Compound	Space group	Method	Result
Ru₄ZnSi₃	P4/mmm	r2SCAN meta-GGA	number of 4d electrons per ruthenium atom in filled states 7.6; mean energy of the filled ruthenium 4d states measured from the Fermi level -2.71 eV; number of 3d electrons per zinc atom in filled states 9.9; mean energy of the filled zinc 3d states measured from the Fermi level -7.38 eV; number of 3p electrons per silicon atom in filled states 2.6; mean energy of the filled silicon 3p states measured from the Fermi level -4.85 eV
AmCl₅	P-1	r²SCAN+rVV10	number of 6d electrons per americium atom in filled states 1.7; number of 5f electrons per americium atom in filled states 6.3; centre of gravity of the occupied Am 5f states with respect to the top of the valence band -0.87 eV; number of 3p electrons per chlorine atom in filled states 5.2; centre of gravity of the occupied Cl 3p states with respect to the top of the valence band -2.85 eV
LaAu4Zn9	I4/mcm	r2SCAN meta-GGA	number of 5d electrons per lanthanum atom in filled states 2.6; mean energy of the filled lanthanum 5d states measured from the Fermi level -2.18 eV; number of 4f electrons per lanthanum atom in filled states 0.2; mean energy of the filled lanthanum 4f states measured from the Fermi level -1.55 eV; number of 5d electrons per gold atom in filled states 9.7; mean energy of the filled gold 5d states measured from the Fermi level -5.06 eV
Y₃Rh₂Ir	P-3m1	r2SCAN meta-GGA	number of 4d electrons per yttrium atom in filled states 2.0; mean energy of the filled yttrium 4d states measured from the Fermi level -2.60 eV; number of 4d electrons per rhodium atom in filled states 8.4; mean energy of the filled rhodium 4d states measured from the Fermi level -2.36 eV; number of 5d electrons per iridium atom in filled states 8.1; mean energy of the filled iridium 5d states measured from the Fermi level -2.57 eV